Crystal & Case & Theory & Result \\
\hline
aqueous-phase [Zn(C2H4N4)(H2O)5]2+ & octahedral, singlet, ligand bound by 1 ring N, protonated at ring N; ligand, in any protonation state: 3-amino-1,2,4-triazole & ωB97M-V/SMD//B3LYP-D4 with no outer waters & partial charge on Zn from IAO population analysis 1.56 e; intrinsic atomic orbital charge on the 3-amino-1,2,4-triazole ligand 0.09 e; IAO charge per coordinated H2O (avg.) 0.07 e; charge of the most positive hydrogen atom in the intrinsic atomic orbital basis 0.435 e \\
aqueous-phase [Zn(C2O4)(OH)(H2O)2]− & distorted trigonal bipyramidal, singlet, ligand bound by 2 carboxyl O; ligand, in any protonation state: oxalate & ωB97M-V/SMD//B3LYP-D4 with no outer waters & partial charge on Zn from IAO population analysis 1.55 e; intrinsic atomic orbital charge on the oxalate ligand -1.83 e; IAO charge per coordinated H2O (avg.) 0.06 e; IAO fragment charge of the hydroxido ligand -0.84 e; charge of the most positive hydrogen atom in the intrinsic atomic orbital basis 0.434 e \\
[Zn(H2PO2)(H2O)5]⁺ in aqueous solution & octahedral, singlet, ligand bound by 1 O; ligand, in any protonation state: hypophosphite & ωB97M-V/SMD//B3LYP-D4 with no outer waters & partial charge on Zn from IAO population analysis 1.57 e; H2PO2 ligand group charge from intrinsic atomic orbital analysis -0.80 e; IAO charge per coordinated H2O (avg.) 0.05 e; charge of the most positive hydrogen atom in the intrinsic atomic orbital basis 0.434 e \\
water-solvated [Zn(C2H4NO2)(OH)(H2O)3] complex & octahedral, singlet, ligand bound by 1 amine N and 1 carboxyl O; ligand, in any protonation state: glycinate & ωB97M-V/SMD//B3LYP-D4 with no outer waters & partial charge on Zn from IAO population analysis 1.53 e; intrinsic atomic orbital charge on the glycinate ligand -0.82 e; IAO charge per coordinated H2O (avg.) 0.04 e; IAO fragment charge of the hydroxido ligand -0.85 e; charge of the most positive hydrogen atom in the intrinsic atomic orbital basis 0.425 e \\